Calculated properties

CuCo [Pm-3m] (P = 10 GPa) was studied in r2SCAN+rVV10 (remark: doubtful: it includes the strain energy of another functional's geometry), where its relative enthalpy ΔH vs. the P-3m1 polymorph equals 267.4 meV atom⁻¹.